Calculated properties

bare monoclinic HfO2(001), surface Hf atom (bonded to 6 O; 0.8 Å below the adsorbate-free surface's top heavy atom) beside intact adsorbed iPrOH, coverage 0.95 per nm² / PBEsol ΔSCF on r2SCAN+rVV10 geometries (remark: its lab check passed, but had no case like this; the surface is metastable, as it has a lower form; at best metastable, as a reacted form is lower; a bond of the surface opens; less sure for a transition metal in a compound) / Hf 4f7/2 core-level shift with respect to the substrate line: -0.15 eV